Calculated properties

Formula  Space group  Method  Result
ScMg2ZrCu2Au2  P-4m2  r²SCAN  unsigned quadrupole coupling constant (QCC) of Zr 3.85 MHz; Zr NQR frequency ν_NQR (highest line) 1.15 MHz; electric field gradient V_zz at Cu -0.31 ×10²¹ V/m²; EFG asymmetry (Cu) 0.28; unsigned quadrupole coupling constant (QCC) of Cu 1.66 MHz; Cu NQR frequency ν_NQR (highest line) 0.839 MHz
SrPd3Si2  P6/mmm  r²SCAN  unsigned quadrupole coupling constant (QCC) of Pd 22.5 MHz; Pd NQR frequency ν_NQR (highest line) 6.23 MHz; electric field gradient V_zz at Si -3.47 ×10²¹ V/m²; EFG asymmetry (Si) 0.00
RbTcHCl6  P1  r2SCAN+rVV10  unsigned quadrupole coupling constant (QCC) of Tc 33.9 MHz; Tc NQR frequency ν_NQR (highest line) 5.64 MHz; electric field gradient V_zz at H 0.83 ×10²¹ V/m²; EFG asymmetry (H) 0.16; unsigned quadrupole coupling constant (QCC) of H 0.057 MHz; H NQR frequency ν_NQR (highest line) 0.045 MHz
ScNi2Ge  P63/mmc  r²SCAN  unsigned quadrupole coupling constant (QCC) of Ni 12.4 MHz; Ni NQR frequency ν_NQR (highest line) 6.20 MHz; electric field gradient V_zz at Ge 11.8 ×10²¹ V/m²; EFG asymmetry (Ge) 0.00; unsigned quadrupole coupling constant (QCC) of Ge 55.9 MHz; Ge NQR frequency ν_NQR (highest line) 9.32 MHz
Pd7AlGe2  I4/mmm  r²SCAN  unsigned quadrupole coupling constant (QCC) of Ge 4.35 MHz; Ge NQR frequency ν_NQR (highest line) 0.725 MHz
ScZrIn2  P4/mmm  r²SCAN  unsigned quadrupole coupling constant (QCC) of Zr 21.8 MHz; Zr NQR frequency ν_NQR (highest line) 6.54 MHz; electric field gradient V_zz at In -14.3 ×10²¹ V/m²; EFG asymmetry (In) 0.00; unsigned quadrupole coupling constant (QCC) of In 267 MHz; In NQR frequency ν_NQR (highest line) 44.5 MHz
BaPd5Al2  Immm  r²SCAN  unsigned quadrupole coupling constant (QCC) of Al 5.06 MHz; Al NQR frequency ν_NQR (highest line) 1.43 MHz
K2MgCdSb2  P-4m2  r2SCAN+rVV10  unsigned quadrupole coupling constant (QCC) of Mg 0.936 MHz; Mg NQR frequency ν_NQR (highest line) 0.281 MHz; electric field gradient V_zz at Cd 0.40 ×10²¹ V/m²; EFG asymmetry (Cd) 0.00; electric field gradient V_zz at Sb -10.3 ×10²¹ V/m²; EFG asymmetry (Sb) 0.64
CaMgAgZn2  Imm2  r²SCAN  unsigned quadrupole coupling constant (QCC) of Mg 1.78 MHz; Mg NQR frequency ν_NQR (highest line) 0.487 MHz; electric field gradient V_zz at Ag -6.56 ×10²¹ V/m²; EFG asymmetry (Ag) 0.49
CaCu2Zn2  I4/mmm  r²SCAN  unsigned quadrupole coupling constant (QCC) of Cu 11.1 MHz; Cu NQR frequency ν_NQR (highest line) 5.55 MHz; electric field gradient V_zz at Zn 0.10 ×10²¹ V/m²; EFG asymmetry (Zn) 0.00; unsigned quadrupole coupling constant (QCC) of Zn 0.309 MHz; Zn NQR frequency ν_NQR (highest line) 0.093 MHz
BaNi2P3  Cmcm  r²SCAN  unsigned quadrupole coupling constant (QCC) of Ni 22.6 MHz; Ni NQR frequency ν_NQR (highest line) 11.8 MHz
YTiSbO6  P-31c  r²SCAN  unsigned quadrupole coupling constant (QCC) of O 3.94 MHz; O NQR frequency ν_NQR (highest line) 1.12 MHz
C18H18Cl2F4N2Pd  P-1  r2SCAN+rVV10  unsigned quadrupole coupling constant (QCC) of Cl 36.2 MHz; Cl NQR frequency ν_NQR (highest line) 18.2 MHz
CsK2PtO2  Pnnm  r2SCAN+rVV10  unsigned quadrupole coupling constant (QCC) of K 5.23 MHz; K NQR frequency ν_NQR (highest line) 2.64 MHz; electric field gradient V_zz at O -8.80 ×10²¹ V/m²; EFG asymmetry (O) 0.09; unsigned quadrupole coupling constant (QCC) of O 5.45 MHz; O NQR frequency ν_NQR (highest line) 1.63 MHz
CuInF5  C2/c  r2SCAN+U  unsigned quadrupole coupling constant (QCC) of In 80.3 MHz; In NQR frequency ν_NQR (highest line) 12.8 MHz
LiAc3B2O8  P-3m1  r²SCAN  unsigned quadrupole coupling constant (QCC) of B 0.484 MHz; B NQR frequency ν_NQR (highest line) 0.242 MHz
LiNi2P3O10  P2_1/m  r2SCAN+U  unsigned quadrupole coupling constant (QCC) of Ni 4.29 MHz; Ni NQR frequency ν_NQR (highest line) 2.44 MHz
NaCuZrTe2S  C2/m  r²SCAN  unsigned quadrupole coupling constant (QCC) of Cu 3.52 MHz; Cu NQR frequency ν_NQR (highest line) 1.99 MHz; electric field gradient V_zz at S -2.53 ×10²¹ V/m²; EFG asymmetry (S) 0.94; unsigned quadrupole coupling constant (QCC) of S 4.24 MHz; S NQR frequency ν_NQR (highest line) 2.41 MHz
ScGaTe2  R-3m  r2SCAN+rVV10  unsigned quadrupole coupling constant (QCC) of Ga 1.57 MHz; Ga NQR frequency ν_NQR (highest line) 0.785 MHz; electric field gradient V_zz at Te 4.65 ×10²¹ V/m²; EFG asymmetry (Te) 0.00
MnAl2I6Br2  C2/m  r2SCAN+U+rVV10  unsigned quadrupole coupling constant (QCC) of Al 4.85 MHz; Al NQR frequency ν_NQR (highest line) 1.44 MHz; electric field gradient V_zz at Br 30.7 ×10²¹ V/m²; EFG asymmetry (Br) 0.04; unsigned quadrupole coupling constant (QCC) of Br 229 MHz; Br NQR frequency ν_NQR (highest line) 114 MHz
BaAu2Al2  C2/c  r²SCAN  unsigned quadrupole coupling constant (QCC) of Al 7.17 MHz; Al NQR frequency ν_NQR (highest line) 2.07 MHz
Cs3K3HgF8  R-3m  r²SCAN  unsigned quadrupole coupling constant (QCC) of K 3.30 MHz; K NQR frequency ν_NQR (highest line) 1.69 MHz
Hg3SbAsS3  P21/c  r2SCAN+rVV10  unsigned quadrupole coupling constant (QCC) of As 52.4 MHz; As NQR frequency ν_NQR (highest line) 27.1 MHz
Chevrel-phase SrMo6Se8  -  r²SCAN  unsigned quadrupole coupling constant (QCC) of Mo 1.66 MHz; Mo NQR frequency ν_NQR (highest line) 0.487 MHz